Computed values

Calculations on V_Si near the polar-face nitrided SiO2–4H-SiC interface (5.8 Å into the 4H-SiC from interface 1, the Si face, (0001), of 4H-SiC against nitrided SiO2, at a site bonded to 4 C) with DFT (r2SCAN) (remark: one site in one model; a metastable level in HSE06; the defect moves or rebonds away from this site; includes a wider rearrangement of the stack; the same calculation in HSE06 missed its lab check) yield an E(+1/-1) − E_V in terms of the 4H-SiC valence band edge of 1.54 eV.

Calculations on gas-phase ligand exchange between Ti(CH3)Br3 and Al(CH3)3 to form Ti(CH3)2Br2 and Al(CH3)2Br with r²SCAN-D4//ωB97X-D3(BJ) (remark: not checked against measurements; a lower saddle may exist) yield an enthalpy of the singlet transition state for step 2 of 2 relative to the separated reactants at 298 K of 6.6 kJ/mol.

Calculations on Ge (Fd-3m) with V on 3.12% of the Ge sites (1.4×10²¹ cm⁻³) (periodic array of neutral dopants, at the undoped r2SCAN lattice) with DFT (r2SCAN) yield a mean lattice strain Δa/a on cell relaxation of 0.207 % and a fractional lattice constant change divided by dopant number density of 1.52 Å3.

With DFT (r2SCAN), we obtain for an O atom (bonded to 2 Ga and 2 Zn; 2.54 Å from the defect) at an O vacancy holding one H (charge -1; as H on metal; the missing O was bonded to 2 Ga and 1 Zn; nearest metals Ga at 1.4 Å, Zn at 1.8 Å, Ga at 2.2 Å, Ga at 3.1 Å and Ga at 3.2 Å) in a-GaZnO (Ga:Zn = 2:1) (remark: such values missed their lab check; a learned potential made the glass; metals trap two of the electrons) an oxygen-17 quadrupolar coupling C_Q of -3.20 MHz and an EFG asymmetry parameter η of 0.26.